| compound | symmetry | system | functional | remark | result |
|---|---|---|---|---|---|
| tetragonal Ti$_{2}$Fe | I4/mmm, #139 | (001) facet, 9.4 Å film | r2SCAN | doubtful | calculated band gap E$_{g}$ 0.00 eV |
| CoSb2-type rhodium diphosphide | - | iron replacing rhodium, 1 in 12 | r2SCAN | - | lattice constant a 5.732 Å; b-axis length 5.792 Å; lattice parameter c 5.832 Å; ⟨d⟩ from the doped site to its 6 NNs 2.265 Å; ΔV/V (per-atom volumes) -1.157 % |